Calculated properties

We ran r2SCAN+rVV10 on polar o-phase (Pca21) Hf0.5Zr0.5O2(001) with RuAl(110) top and bottom contacts shorted together (8 cation planes thick, ordered alloy, CsCl-type RuAl strained to fit the film, abrupt single-domain model, polarization counted from cubic fluorite, with 1 O removed for each outermost cation at its top interface, polarized away from the top interface, at the interface that the polarization points toward) (remark: not checked against measurements; the film reconstructed here) and found that its interfacial O–Al contact density (O in the film, Al in the electrode) is 5.0 per nm², its shortest contact distance between film O and electrode Al atoms is 1.82 angstrom, its mean contact distance d(O_film–Al_electrode) is 1.92 angstrom, its interfacial O–Ru contact density (O in the film, Ru in the electrode) is 5.0 per nm², its shortest contact distance between film O and electrode Ru atoms is 2.18 angstrom and its mean contact distance d(O_film–Ru_electrode) is 2.25 angstrom.